Computed values

gas-phase ligand exchange Rh(EtCp)(chd) + AlCl3 → Rh(chd)Cl + Al(EtCp)Cl2, chd: 1,3-cyclohexadiene by ωB97X-D3(BJ) => r(Rh–C) of the reacting bond in the first reactant 2.21 Å, Rh-C Mayer BO (reacting bond, reactant 1) 1.84, net charge on the Rh atom in reactant 1 by Hirshfeld partitioning 0.33 e, length of the reacting Al–Cl bond in the second reactant 2.07 Å, second-reactant Mayer bond order for the Al–Cl bond that undergoes reaction 1.27, net atomic charge of Al in the second reactant from Hirshfeld analysis 0.54 e
the gas-phase protolysis Rh(MeCp)(chd) + PH3 → Rh(PH2)(chd) + MeCpH, MeCpH: 1-methylcyclopentadiene, chd: 1,3-cyclohexadiene by ωB97X-D3(BJ) => r(Rh–C) of the reacting bond in the first reactant 2.20 Å, Rh-C Mayer BO (reacting bond, reactant 1) 1.85, net charge on the Rh atom in reactant 1 by Hirshfeld partitioning 0.33 e, length of the reacting H–P bond in the second reactant 1.42 Å, second-reactant Mayer bond order for the H–P bond that undergoes reaction 0.98
gas-phase protolysis Rh(EtCp)(cod) + HCOOH → Rh(HCOO)(cod) + EtCpH, EtCpH: 1-ethylcyclopentadiene, cod: 1,5-cyclooctadiene by ωB97X-D3(BJ) => r(Rh–C) of the reacting bond in the first reactant 2.21 Å, Rh-C Mayer BO (reacting bond, reactant 1) 1.80, net charge on the Rh atom in reactant 1 by Hirshfeld partitioning 0.35 e, length of the reacting H–O bond in the second reactant 0.97 Å, second-reactant Mayer bond order for the H–O bond that undergoes reaction 0.95
reactant complex of the gas-phase protolysis Rh(EtCp)(chd) + HCOOH → Rh(HCOO)(chd) + EtCpH, singlet; EtCpH: 1-ethylcyclopentadiene, chd: 1,3-cyclohexadiene by ωB97X-D3(BJ) => interatomic distance R(Rh-C) for the bond cleaved during the reaction 2.20 Å, Mayer bond index of the Rh-C bond that the reaction cleaves 1.88, interatomic distance R(H-O) for the bond cleaved during the reaction 0.99 Å, Mayer bond index of the H-O bond that the reaction cleaves 0.89, r(Rh–O) for the bond made in the reaction 3.50 Å, Rh–O Mayer BO (bond made in the reaction) 0.00